Calculated properties

formula	symmetry	system	theory	remark	result
InGaZnO4 (amorphous)	-	O atom (bonded to 1 In, 1 Ga and 1 Zn; 3.67 Å from the defect) at interstitial H (charge +1; as a hydroxyl; nearest metals Ga at 2.4 Å, Ga at 2.6 Å, In at 2.7 Å, In at 2.8 Å and In at 2.8 Å)	DFT (r2SCAN)	not checked against measurements; a learned potential made the glass; without the cell's charged background, about 0.2 eV higher per unit of positive charge; with the core hole its sign may differ	O 1s BE shift (initial state only) vs. mean O BE of the defect-free film -0.15 eV; initial-state O 1s core-level shift (CLS) from the same atom's binding energy in the pristine structure 0.07 eV
one P atom filling a monovacancy 4.2 Å beneath the Ru(0001) surface	-	-	rev-vdW-DF2	-	height of the phosphorus atom over the uppermost atoms of the pristine surface -4.21 Å; displacement Δr of P from its nominal lattice site 0.02 Å; shortest P–Ru distance 2.63 Å; net Bader charge of P -0.30 e; largest shift in a host atom's position 0.04 Å
clean MgO(100) surface	-	Cl atom (bonded to Al, and to Mg of the surface; one of 2 alike) of intact adsorbed AlCl3, coverage 0.71 × 10¹⁴ cm⁻²	PBEsol ΔSCF on r2SCAN+rVV10 geometries	not checked against measurements	Cl 2p3/2 BE shift (reference: Cl attached to Al in AlCl3 vapor) -2.58 eV
c-Si	-	Sn-Pt pair (Sn_Si–Pt_Si), spin state with total moment 0 μB for defect charge +2 and 1 μB for defect charge +1	hybrid DFT (HSE06)	-	ΔQ in the one-dimensional configuration coordinate diagram (+2/+1) 2.57 amu^½ Å; largest shift in atomic position between the relaxed +2 and +1 charge states 0.13 Å
quartz (SiO2)	P3221, no. 154	vacancy-P pair (V_O–P_Si), charge -1, C1 symmetry, local vibrational mode: the highest of 2, mostly of atoms other than the defect's P, in a phonon gap	DFT (r2SCAN)	-	normalised kinetic energy distribution (KED) weight of the O atom contributing less to the mode out of 2 nearby 0.06
a-Al2O3 (7.2 OH/nm²)	-	surface O atom (bonded to H and Al, and to Si of the adsorbate; donating an H bond to I; 0.3 Å below the adsorbate-free surface's top heavy atom) beside reacted SiI4 (split into I3Si (on O) and I (with no bond to the surface)), coverage 0.90 × 10¹⁴ cm⁻²	HSE06 ΔSCF on r2SCAN+rVV10 geometries	its lab check passed, but had no case like this; one small patch, and a learned potential made the glass; the surface is metastable, as it has a lower form; other products may be lower	O 1s BE (vs. E_vac of the adsorbate-free surface, one-point calibration to experiment) 538.02 eV; O 1s binding energy shift relative to the substrate peak 2.03 eV
an extra Co atom in amorphous HfO2	-	Fermi level at mid-gap	PBEsol on r2SCAN geometries	not checked against measurements; a learned potential made the glass	most stable charge state 2 e
bixbyite In2O3	-	In-site Li (Li_In), charge state 0, at the In site coordinated by 6 O at 2.13–2.23 Å	DFT (r2SCAN)	such values missed their lab check	initial-state O 1s core-level binding energy shift relative to the pristine crystal, averaged over 2 atoms at 2.1 Å from the defect center (lower value of 2 inequivalent site types at that distance) -0.43 eV; mean O 1s BE shift vs. defect-free bulk in the initial-state approximation (2 atoms 2.1 Å from the defect centre, higher-valued of 2 groups at this distance) 1.61 eV; O 1s ΔBE (initial state, defective minus perfect crystal, 2-atom average at 2.2 Å from the defect center) -0.77 eV; O 1s ΔBE (initial state, defective minus perfect crystal, 2-atom average at 3.7 Å from the defect center) -0.18 eV; O 1s ΔBE (initial state, defective minus perfect crystal, 2-atom average at 4.2 Å from the defect center) 0.37 eV
amorphous In-Ga-Zn-O (In:Ga:Zn = 1:1:4)	-	O atom (bonded to 2 Ga and 1 Zn; 3.98 Å from the defect) at interstitial H (charge +1; as a hydroxyl; nearest metals Zn at 2.3 Å, Ga at 2.4 Å, Ga at 2.7 Å, Zn at 2.8 Å and Zn at 3.2 Å)	DFT (r2SCAN)	such values missed their lab check; a learned potential made the glass; includes a lasting rearrangement of the glass	¹⁷O quadrupole coupling C_Q (eQV_zz/h) 4.97 MHz; electric-field-gradient (EFG) asymmetry η 0.60
isolated neutral Mo–Ba atom pair	-	lowest electronic state found, relative to the separated-atom limit	scalar-relativistic CCSD(T)	not checked against measurements	interatomic potential energy U(r) at r = 0.35 Å 8806.4 eV; interatomic potential energy U(r) at r = 0.4 Å 6072.5 eV; interatomic potential energy U(r) at r = 0.45 Å 4379.6 eV; interatomic potential energy U(r) at r = 0.5 Å 3252.2 eV; interatomic potential energy U(r) at r = 0.6 Å 1857.2 eV; interatomic potential energy U(r) at r = 0.7 Å 1076.5 eV
Mo (110), bare	-	reaction Mo(CO)6 → Mo(CO)5* + CO* at a full inhibitor layer of bis(dimethylamino)dimethylsilane (bound by SiMe2(NMe2)2 → SiC6H17N2* + ½ H2; 2.0 per nm²), supercell area 1.54 nm², p_gas = 10 Pa	transition-state theory on optB88-vdW//r2SCAN+rVV10	not checked against measurements; from a constrained structure, not a true saddle; the inhibitors move aside, over an unknown barrier; the top may be a constrained point on the way into the layer; with estimated vibrations	common logarithm of the net per-site reaction rate in s⁻¹ at 150 °C, competition from other reactions ignored -4.2; common logarithm of the net per-site reaction rate in s⁻¹ at 250 °C, competition from other reactions ignored -3.7; common logarithm of the net per-site reaction rate in s⁻¹ at 350 °C, competition from other reactions ignored -3.4
beta-Si3N4	P63/m, no. 176	H-C pair (H_i–C_Si), charge 0, spin 1/2, about Cs symmetry, nucleus: Si with 4 N at 1.72 to 1.77 Å, 2.72 Å from the atom with the most spin, mean of 2 alike	hybrid DFT (HSE06)	this charge is never the stable one; the isotropic part lacks core polarization	isotropic HFCC of ²⁹Si -27.2 MHz; axial component b of the ²⁹Si hyperfine tensor (A∥ = a + 2b) -1.85 MHz